Calculated properties

| crystal | symmetry | case | theory | remark | result |
|---|---|---|---|---|---|
| Pt3Ag2Cu | P-3m1, #164 | - | PET-MAD-S 1.6 (machine-learned potential) | - | lowest zone-center optical phonon frequency (negative if imaginary) 29.15 cm-1 |
| AgCuAl6 | Fm-3m, #225 | - | HSE06 hybrid DFT | - | volume 16.0 Å3/atom |
| Pb3SrO4 | Cmmm, #65 | - | mBJ | doubtful | effective mass of electrons 0.22 m0 |
| Co3NiCu2In2 | Fmmm | - | r²SCAN+rVV10 | doubtful: it relaxed to a cell whose proportions differ from the given one's by over 8% | net spin moment 0.61 Bohr magnetons per atom |
| Ta2WN3 | P-62c | - | OFR2 | - | N(E) within ~0.4 eV of EF 0.376 states/eV per atom |
| A15 V3Au | - | (110) in-plane biaxial strain of +1.6%, no out-of-plane cell relaxation | HSE06 hybrid DFT | - | N(E) within ~0.2 eV of EF 0.768 states/eV per atom; strain energy 10.80 meV atom⁻¹; mean in-plane normal stress in the tension-positive convention 7.419 GPa |
| Ru2PtCuAl2 | C2 | - | r²SCAN+rVV10 | - | volume 13.6 Å3/atom |
| ordered In0.25Ga0.25Al0.5P | P-42m, #111 | - | r2SCAN meta-GGA | - | volume 21.6 Å3/atom |
| SnB2TiSe6 | R-3, #148 | - | r2SCAN meta-GGA | - | formation energy -0.43 eV/atom |
| LiGaSi2O6 | C222, #21 | in the unit cell of LiAlSi2O6 | HSE06 hybrid DFT | - | mean NN distance 1.655 Å; mean distance d_avg of the 4 nearest atoms from the Ga site 1.811 Å |
| HgF2 | P3m1, #156 | - | rVV10 | without LO-TO splitting | highest Γ-point phonon frequency 281 cm-1 |
| AlB2P3 | P3m1, #156 | external pressure of 8 GPa | PET-OMAD-S (machine-learned potential) | - | volume 13.3 Å3/atom |
| K3Br2ClF6 | C2/m, #12 | - | HSE06 hybrid DFT | - | volume 24.2 Å3/atom |
| W4Mo3 | R-3m, #166 | - | AM05 | - | theoretical Eg 0.00 eV |
| InAl5As6 | R3 | - | r²SCAN0 | - | theoretical Eg 3.14 eV |
| Mg2RuH6 | Fm-3m | - | EV93 | - | theoretical Eg^dir 3.402 eV |